Computed values

| Crystal | Space group | Case | Functional | Remark | Result |
|---|---|---|---|---|---|
| gas-phase dissociation SiCl2(OMe2)⁻ (in loosely held pieces) → SiCl2⁻ + Me2O | - | - | ωB97M-V//ωB97X-D3(BJ) | not checked against measurements | dissociation energy at 0 K 0.26 eV |
| cubic indium phosphide | F-43m | vacancy on the P sublattice, net spin 1 μB at charge 0 and 0 μB at charge -1 | DD-r²SCAN | one charge is never the lowest (negative U); such barriers missed their lab check, and real ones can be far lower | classical barrier for electron capture at charge state 0 (configuration-coordinate diagram) 0.00 eV; Eb (Marcus), electron capture, q = 0 0.01 eV; ΔEb for h⁺ capture (Marcus), initial charge state -1 0.19 eV |
| Ru (ruthenium) | P63/mmc | Ta on Ru's site at the prismatic ⟨a⟩ edge dislocation, Burgers vector 1/3⟨11-20⟩, line along [0001], glide plane (1-100), one defect per 8.5 Å of line | GGA-PBEsol | the same calculation in r2SCAN missed its lab check in other metals | segregation energy to the dislocation, sign chosen so that positive means attraction 1.17 eV |
| vacancy of Pd in free-standing monolayer PdS2 (pentagonal) | - | - | dielectric-dependent range-separated hybrid r²SCAN | such values missed their lab check | (+/0) charge transition level above the VBM 0.30 eV; (+/0) charge transition level below the CBM 2.46 eV; CTL (+1/0) w.r.t. vacuum -6.23 eV; (0/-) charge transition level above the VBM 1.53 eV; (0/-) charge transition level below the CBM 1.23 eV; CTL (0/-1) w.r.t. vacuum -5.00 eV |
| Si2ON2 (disilicon dinitride oxide) | Cmc21 | interstitial Mo, with the pure elements as reservoirs | HSE06 | a lower state may be missing; a hybrid suits this metal reservoir poorly; not checked against measurements | formation energy with the Fermi level at midgap 5.59 eV; defect charge state q (EF at midgap) 1 e; energy of formation for net charge +3 with the electron chemical potential at the VBM -1.16 eV; energy of formation for net charge +2 with the electron chemical potential at the VBM -0.37 eV; energy of formation for net charge +1 with the electron chemical potential at the VBM 2.29 eV; energy of formation for net charge 0 with the electron chemical potential at the VBM 6.40 eV |
| gaseous GeMe2(tBu) | - | name: (tert-butyl)dimethylgermanium | ωB97M-V without VV10//ωB97X-D3(BJ) | - | electric dipole moment 0.50 D |
| hydroxylated m-HfO2(-111) slab with 2.3 singly coordinated and 2.3 bridge-bonded OH groups per nm² of surface | - | C atom (bonded to H and 2 N) of intact adsorbed imidazole, coverage 0.76 per nm² | r²SCAN on r²SCAN+rVV10 geometries | - | net Bader charge of the carbon atom in the ground state 1.10 e; q_Bader(C) with the core hole (hole charge included) -0.19 e; Bader electron gain ΔN of the adsorbate in response to core ionization (overestimates the transferred charge) 0.15 |
| a-InGaZnO (In:Ga:Zn = 1:1:2) | - | In atom (with a share of the trapped electrons; neighbours O at 2.14, 2.17, 2.34 and 2.45 Å; nearest metal Zn at 2.62 Å; 1.8 Å from the defect) at an O vacancy (charge 0; the missing O was bonded to 2 In and 2 Zn; nearest metals Zn at 1.7 Å, In at 1.8 Å, In at 2.5 Å, Zn at 2.6 Å and Zn at 3.5 Å) | r²SCAN | such values missed their lab check, which had only other elements; a learned potential made the glass | ¹¹⁵In NMR quadrupolar coupling parameter C_Q -349 MHz; quadrupolar asymmetry parameter ηQ 0.73 |
| extra S atom on the surface of free-standing puckered monolayer GeS | - | - | dielectric-dependent range-separated hybrid r²SCAN | a charge is only barely stable | lowest-energy charge state for a mid-gap Fermi level 0.00 e; highest accessible stable charge state q 2 e; lowest stable charge state -2 e |
| hydroxylated α-cristobalite SiO2(101) (single silanols, 4.9 OH/nm²) | - | reaction O-H* + TiBr4 → O-TiBr3* + HBr (first ligand exchange), 1.63 nm² cell | transition-state theory on rev-vdW-DF2//r²SCAN+rVV10 | r2SCAN+rVV10 missed its lab check on barriers | log10 of the rate constant (s⁻¹) for reaction from the adsorbed state at 300 °C 7.8; log10 of the rate constant (s⁻¹) for reaction from the adsorbed state at 400 °C 8.4 |
| clean C54-TiSi2(001) | - | Si atom (in Cl3Si; bonded to 3 Cl, and to Si of the surface) of reacted SiCl4 (split into Cl3Si (on Si and Ti) and Cl (on Ti)), coverage 0.64 per nm² | r²SCAN on r²SCAN+rVV10 geometries | the thin slab distorts; the surface is metastable, as it has a lower form; other products may be lower | net Bader charge of the silicon atom in the ground state 1.53 e; q_Bader(Si) with the core hole (hole charge included) 0.90 e; Bader electron gain ΔN of the adsorbate in response to core ionization (overestimates the transferred charge) 0.89 |
| gaseous Mo(PMe3) | - | name: (trimethylphosphine)molybdenum | B2GP-PLYP-D3(BJ)//ωB97X-D3(BJ) | not checked against measurements; a ground state's spin is unsure | vertical ionization energy 4.91 eV; adiabatic IP 4.81 eV |